Simulation summary

We ran r2SCAN on Se on N's site at the threading edge (a-type) dislocation in GaN [P63mc] (Burgers vector 1/3⟨11-20⟩, line along [0001], glide plane (1-100), core structure: 8 ring, one defect per 10.4 Å of line) (remark: not checked against measurements) and found that its transition level above the bulk valence band (+1/0, at the core) is 1.47 eV and its transition level above the bulk valence band (0/-1, at the core) is 1.58 eV.
When a Ga atom (bonded to 4 O; 2.60 Å from the defect) at interstitial H (charge -1; as a hydroxyl; nearest metals Ga at 2.6 Å, Ga at 2.6 Å, In at 2.6 Å, Ga at 2.6 Å and In at 2.7 Å) in amorphous In-Ga-Zn oxide (In:Ga:Zn = 3:2:1) is calculated with r2SCAN (remark: not checked against measurements; a learned potential made the glass; it may ionize in a larger cell; metals trap two of the electrons, and in HSE06 such forms are almost never as stable as charge +1; without the cell's charged background, about 0.2 eV higher per unit of positive charge; with the core hole its sign may differ), the initial-state Ga 1s binding-energy shift (relative to its element's mean in the defect-free film) is -0.09 eV and the initial-state Ga 1s binding-energy shift (relative to the same atom without the defect) is -0.14 eV.
We ran RPBE on r2SCAN geometries on Si_Zr substitutional defect in amorphous Ru50Zr50 (arithmetic mean over sites) (remark: not checked against measurements; a learned potential made the glass; only 1 site gave a value; sites were chosen for an easy hop of the host's atom) and found that its binding energy to a neighbouring Zr vacancy (positive if they attract) is 0.01 eV and its barrier to hop into a neighbouring Zr vacancy is 0.21 eV.
When Y on Sn's site in rutile SnO2 [P42/mnm] (charge +1, spin 1, about C2v symmetry, nucleus: O with 2 Sn at 2.04 Å and 1 Y at 2.18 Å, 3.01 Å from the atom with the most spin, mean of 2 alike) is calculated with HSE06 (remark: the sign means little, as η is near 1), the quadrupole coupling eQVzz/h of ¹⁷O is 4.70 MHz and the field-gradient asymmetry η is 0.93.
When Al_Sb in stibnite diantimony trisulfide (substitutional on Wyckoff site 4c, surrounded by 5 sulfur atoms at a mean 2.70 Å, atoms taken from and returned to the pure elements) is calculated with r2SCAN+rVV10 with HSE06 band edges (remark: a lower state may be missing; not checked against measurements), the formation energy with Fermi level in mid gap is -1.73 eV and the most stable charge with Fermi level in mid gap is 0.00 e.
We ran PBEsol on monoclinic ZrO2 (P21/c) with Sr on 3.12% of its metal sites, 1.56% of its O sites vacant as charge compensation and an extra 3.12% vacant without it (fully relaxed, single Zr31SrO61 SQS) (remark: not checked against measurements) and found that its shortest edge of the pseudocubic cell is 5.126 Å, its middle edge of the pseudocubic cell is 5.222 Å and its longest edge of the pseudocubic cell is 5.284 Å.
We ran PBEsol on Cr_i in 4H-carborundum (4H, defect charge +1, N_unpaired = 1) and found that its on-site force constant of Cr (softest direction) is 20.1 eV/Å², its on-site force constant of Cr (intermediate direction) is 30.6 eV/Å² and its on-site force constant of Cr (stiffest direction) is 30.6 eV/Å².
When Fe_i in zincblende zinc monoselenide (defect charge +1, spin moment 3 μB, phonon-electron scattering not included) is calculated with HSE06 (partly with r2SCAN force constants) + T-matrix and Boltzmann transport (remark: the same calculation in r2SCAN missed its lab check on dopants that give free carriers; the defect's scattering is probably a little low; leaves out scattering by the defect's spin or reorientation), the lattice thermal conductivity at 300 K (1e17 defects/cm³) is 17.5 W/(m K), the lattice thermal conductivity at 300 K (1e18 defects/cm³) is 17.5 W/(m K), the lattice thermal conductivity at 300 K (1e19 defects/cm³) is 16.9 W/(m K), the lattice thermal conductivity at 300 K (1e20 defects/cm³) is 13.7 W/(m K) and the lattice thermal conductivity at 300 K (1e21 defects/cm³) is 7.12 W/(m K).